Computed values

compound & symmetry & functional & calculated minimum vertical band gap [eV] & measured \\
\hline
SnSe2 & No. 122 & DFT-PBEsol & 0.986 & SnSe2 (phase not stated): smallest direct gap = 1.97 eV (single crystal, 77 K, allowed direct transitions, n-type, optical absorption) \\